First-principles data

r²SCAN gives L11 PtAg (space group R-3m) a C11 of 317 GPa, a C12 of 133 GPa, a C13 of 119 GPa, a C33 of 267 GPa, a C44 of 33.6 GPa and a C14 of -15.1 GPa.
r²SCAN gives Sr2Au5Al5 (space group Amm2) a C11 of 134 GPa, a C12 of 48.5 GPa, a C13 of 62.7 GPa, a C22 of 122 GPa, a C23 of 71.6 GPa and a C33 of 132 GPa.
r²SCAN+rVV10 predicts that BiGaTe3 (space group P21/m) (remark: elastically unstable) has a C46 of -0.8 GPa.
r²SCAN gives orthorhombic VCrIrPt (space group Pmmm) a C44 of 199 GPa, a C55 of 172 GPa and a C66 of 150 GPa.
r²SCAN gives GeO (space group P212121) a C11 of 55.4 GPa, a C12 of 7.7 GPa, a C13 of 13.2 GPa, a C22 of 42.4 GPa, a C23 of 31.8 GPa and a C33 of 89.2 GPa.
r²SCAN gives orthorhombic Mg2SnGeN4 (space group Pmn21) a C44 of 77.6 GPa, a C55 of 68.3 GPa and a C66 of 63.9 GPa.
r²SCAN predicts that α-Gd2S3 has a C11 of 110 GPa, a C12 of 56.6 GPa, a C13 of 64.3 GPa, a C22 of 159 GPa, a C23 of 52.8 GPa and a C33 of 125 GPa.
r²SCAN+U gives monoclinic Ag2NiF8 (space group P21/c) a C46 of 1.5 GPa.
r²SCAN gives orthorhombic HfCuSi (space group Pnma) a C44 of 123 GPa, a C55 of 96.0 GPa and a C66 of 104 GPa.
r²SCAN gives monoclinic Sc4Bi2AsP (space group P2/m) a C46 of 14.7 GPa.
r²SCAN predicts that tetragonal Ag2GaBSe4 (space group I-4) has a C16 of 0.9 GPa.
r²SCAN gives orthorhombic Sr2RhPtSn4 (space group Amm2) a C44 of 23.1 GPa, a C55 of 23.6 GPa and a C66 of 57.5 GPa.
r²SCAN+U predicts that Suzuki-type Na6MnCl8 has a C11 of 48.8 GPa, a C12 of 11.1 GPa and a C44 of 12.5 GPa.
r²SCAN predicts that monoclinic Nb4CTe5 (space group C2/m) has a C11 of 62.4 GPa, a C12 of 6.2 GPa, a C13 of 25.6 GPa, a C22 of 126 GPa, a C23 of 45.9 GPa and a C33 of 124 GPa.
r²SCAN gives hexagonal W2Fe3Si (space group P63/mmc) a C11 of 440 GPa, a C12 of 152 GPa, a C13 of 132 GPa, a C33 of 425 GPa and a C44 of 121 GPa.
r²SCAN gives orthorhombic Sc4GeSe3 (space group Cmmm) a C11 of 152 GPa, a C12 of 29.7 GPa, a C13 of 68.7 GPa, a C22 of 188 GPa, a C23 of 30.7 GPa and a C33 of 154 GPa.
r²SCAN predicts that monoclinic ScZr2Mn9 (space group C2) has a C11 of 159 GPa, a C12 of 31.0 GPa, a C13 of 17.5 GPa, a C22 of 150 GPa, a C23 of 30.0 GPa and a C33 of 160 GPa.
r²SCAN gives monoclinic Fe4Rh2Ir3 (space group C2/m) a C11 of 399 GPa, a C12 of 206 GPa, a C13 of 128 GPa, a C22 of 349 GPa, a C23 of 172 GPa and a C33 of 408 GPa.
r²SCAN predicts that orthorhombic Ti5Ru6Zn (space group Immm) has a C11 of 359 GPa, a C12 of 141 GPa, a C13 of 177 GPa, a C22 of 397 GPa, a C23 of 142 GPa and a C33 of 359 GPa.
r²SCAN gives monoclinic V6C5 (space group C2/m) a C11 of 466 GPa, a C12 of 124 GPa, a C13 of 131 GPa, a C22 of 482 GPa, a C23 of 135 GPa and a C33 of 505 GPa.
r²SCAN gives orthorhombic HfNiCu (space group Cmcm) a C11 of 237 GPa, a C12 of 139 GPa, a C13 of 130 GPa, a C22 of 246 GPa, a C23 of 122 GPa and a C33 of 257 GPa.
r²SCAN gives monoclinic Au2O2(SO4) (space group Pc) a C46 of 18.2 GPa.
r²SCAN+rVV10 gives C13H9NO4 (space group P-1) a C45 of 4.8 GPa, a C46 of -0.5 GPa and a C56 of -0.5 GPa.
r²SCAN predicts that monoclinic Ba2MoO3F4 (space group Cc) has a C44 of 27.7 GPa, a C55 of 29.5 GPa, a C66 of 33.2 GPa, a C15 of -12.9 GPa, a C25 of 0.5 GPa and a C35 of -5.4 GPa.